Calculated properties

crystal, space group, theory, energy of the α-NaFeO2-type polymorph relative to this structure [meV per atom]
In2GeTe, #122, r2SCAN, 166